Within PBE0-D3(BJ)//ωB97X-D3(BJ), the gas-phase dissociation SnEt2Cl → SnEtCl + C2H5 (remark: not checked against measurements) is found to have a bond dissociation energy at 0 K of 1.26 eV.
Within PBE0-D3(BJ)/SMD//B3LYP-D4 with no outer waters, the aqueous conversion of [LaF4(H2O)3]⁻ (distorted pentagonal bipyramidal, singlet) to [LaF4(H2O)2]⁻ (octahedral, singlet) (balanced by liquid water) (remark: not checked against measurements) is found to have a standard Gibbs energy change at 25 °C of -8.6 kJ/mol.
Within harmonic transition-state theory on RPBE//rev-vdW-DF2, the reaction SiH3Cl* → SiH3* + Cl* on Si-terminated C54-TiSi2(111) precovered with 10.3 Cl per nm² (periodic surface cell of 1.36 square nanometres) (remark: the surface itself rearranges; the layer rearranges into a lower form than its reference; the layer has a lower arrangement that the search missed; the barrier may be too high, as the path starts above the reactants' lowest state; counts from the reactant's rearranged layer; the top may be too high, as its layer is in a higher form than the reactant's; may include a further rebuilding of the surface; the reactant is unbound in this method, so this means little) is found to have a log10 of the forward rate constant in s⁻¹ (200 °C) of -23.6, a log10 of the forward rate constant in s⁻¹ (300 °C) of -17.7 and a log10 of the forward rate constant in s⁻¹ (400 °C) of -13.5.
An O atom (bonded to 3 In; 3.49 Å from the defect) at an O vacancy (charge +2; the missing O was bonded to 2 In, 1 Ga and 1 Zn; nearest metals Zn at 2.5 Å, In at 2.8 Å, Ga at 2.8 Å, In at 3.3 Å and In at 3.5 Å) in In-Ga-Zn oxide (amorphous, 3:2:1 metal atomic ratio) was studied in LAK on r²SCAN geometries (remark: such values missed their lab check; a learned potential made the glass; includes a lasting rearrangement of the glass), where its quadrupole coupling C_Q of ¹⁷O equals 5.76 MHz.
the surface reaction RhCl* → Rh* + Cl* on the Al/Rh-terminated RhAl(110) surface was studied in rev-vdW-DF2 (remark: this method puts whole depositions too far uphill), where its reaction energy (each species adsorbed separately) equals -0.08 eV.
Within RPBE//rev-vdW-DF2, a Ni2Si(100) slab [No. 62] (outer planes as cut: Si/Si/Ni/Ni at depths of 0.0/0.4/0.6/1.2 Å, axes: 5.0 × 3.7 × 7.0 Å) (remark: not checked against measurements) is found to have a surface energy (at mid-range chemical potentials) of 1.9 J/m².
Within r²SCAN+rVV10, an unsupported 7-cation-layer Hf0.5Zr0.5O2 (101) slab cleaved from the monoclinic P21/c phase (Hf and Zr ordered on alternating planes, unpassivated) (remark: not checked against measurements) is found to have a spacing between cation layers 1 and 2 (counted from the surface, mean of both faces) of 1.231 Å, a spacing between cation layers 2 and 3 (counted from the surface, mean of both faces) of 1.976 Å and a spacing between cation layers 3 and 4 (counted from the surface, mean of both faces) of 1.650 Å.
Within HSE06-D3(BJ)//r²SCAN+rVV10, a full inhibitor layer of butylphosphonic acid (bound by BuPO3H2 + OH* → PC4H10O3* + H2O) on monoclinic ZrO2(-111), hydroxylated (4.5 bridging OH per nm²) (A = 1.33 nm², θ = 4.5 molecules nm⁻²) (remark: r2SCAN+rVV10 missed its lab check on layers' densities and losses) is found to have a mean reaction energy per molecule of -1.98 eV and a reaction energy of putting back the most weakly held molecule of -1.88 eV.
interfacial C in the Rh(111)/Ta-TaN(0001) coincidence interface (Ta-terminated TaN, WC structure type) (one impurity atom per 1.00 nm², near-coincidence match of 16:13 surface cells, in-plane rotation 13.9°, misfit accommodated by straining TaN 1.5% and 1.5%) was studied in r2SCAN meta-GGA (remark: not checked against measurements; an idealized interface, with no sites tried inside the TaN; the host has moments that may be an artifact; the conductor would break within itself first), where its free-surface segregation energy from an interstitial site in bulk Rh (negative if bound) (solute on the TaN fracture surface) equals -1.69 eV.
gaseous AlCl2(OiPr) (name: dichloro(isopropoxo)aluminium) was studied in ωB97M-V without VV10//ωB97X-D3(BJ) (remark: not checked against measurements), where its mean static electronic polarizability equals 13.5 Å³.
the Σ53 (6-41)[11-2] symmetric tilt grain boundary in bcc W was studied in r²SCAN + Landauer transport (remark: this method missed its lab check; may not be converged), where its specific resistance equals 1.30 fΩ m², its mean electron reflection probability equals 52.0 % and its Landauer conductance per area equals 0.3990 ×10¹⁵ S/m².
Within r²SCAN ΔSCF on r²SCAN+rVV10 geometries, a C atom (bonded to 3 H and N; 1.9 Å above the adsorbate-free surface's top heavy atom; one of 7 alike) of intact adsorbed Sn(NMe2)4 on O(2×2)/Ru(0001) surface with hcp-site O at 1/4 ML coverage (at a coverage of 0.99/nm²) (remark: its lab check passed, but had no case like this; at best metastable, as a reacted form is lower; a bond of the surface opens) is found to have a core-level C 1s binding energy (from the Fermi level, calibrated to one measured line) of 284.38 eV.